Calculated properties

KMnCl3 (Pm-3m), -2% biaxial strain in the (111) plane by MACE-MPA-0 (machine-learned potential) → strain energy Es 4.207 meV/atom, half-trace of the in-plane stress tensor (compression negative) -1.325 GPa
MoCuO₄ (P2/c, no. 13) by hybrid DFT (HSE06) → maximum local spin moment 0.782 μ_B
In₂AgNi₂Pd₃ (R3m, no. 160) by BEEF-vdW → enthalpy of formation -0.18 eV/atom
In₅Au₃Ni₃Pd (P3m1, no. 156) by DFT (PBEsol) → enthalpy of formation -0.11 eV/atom
Cu₁₀RuCo (Pm, no. 6) by hybrid DFT (HSE06) (remark: doubtful) → maximum local spin moment 1.999 μ_B
Ti2TaMoGe2 (Pmc21) by vdW-DF-C09 → average DOS within approximately ±0.4 eV of the Fermi level 0.401 states/eV per atom
NiCo₅ZrGe₆ (Cmm2, no. 35), (010) in-plane biaxial strain of +1% by DFT (r2SCAN) → average DOS within approximately ±0.4 eV of the Fermi level 0.665 states/eV per atom, spin polarization P close to the Fermi level -8.89 %, maximum local spin moment 1.325 μ_B, strain energy Es 2.645 meV/atom, half-trace of the in-plane stress tensor (compression negative) 3.382 GPa
AlInPAs (Pmm2, no. 25), at 1.5 gigapascals by DFT (PBEsol) (remark: doubtful) → static dielectric constant ε0 12.8